Calculations on gaseous ScEtCl2 (name: dichloro(ethyl)scandium) with ωB97M-V//ωB97X-D3(BJ) yield a Sc 3d share of the extra electron's orbital in the rearranged anion of 59 %, a Sc 4s share of the extra electron's orbital in the rearranged anion of 26 %, a share of the extra electron's orbital in the rearranged anion that lies outside the free atoms' occupied shells of 15 % and a root-mean-square radius of the extra electron's orbital in the rearranged anion of 1.7 Å. With transition-state theory on ωB97M(2)//PBE0-D3(BJ), we obtain for the gas-phase reaction TaF4(NEt2) → TaHF4 + EtN=CHMe (remark: not checked against measurements; the saddle lies below the separated products) a log10 of the high-pressure rate constant in s⁻¹ (200 °C) of -6.0, a log10 of the high-pressure rate constant in s⁻¹ (300 °C) of -2.6 and a log10 of the high-pressure rate constant in s⁻¹ (400 °C) of -0.2. With RPBE on rescaled r²SCAN geometries, we obtain for the Al-Al pair (Al on Cu's site) in Cu in Fm-3m (108-site supercell, 3.58 Å apart, on lattice sites 3.57 Å apart, sharing 4 host neighbours) (remark: the same calculation in r2SCAN missed its lab check on indium's pairs in Cu and Ag; may not be converged with the k-mesh) a binding energy (positive if they attract) of 0.013 eV. With PBEsol ΔSCF on r²SCAN geometries, we obtain for the V_{O}–V_{O} pair in alpha-aluminum oxide in R-3c, #167 (charge +2, atom: Al with 5 O at 1.82 to 1.94 Å, 2.1 Å from the defect) (remark: such values missed their lab check, which had only other elements; less sure, as charge may have moved towards the hole) a core-level Al 2p binding-energy shift (relative to the perfect crystal) of 0.72 eV.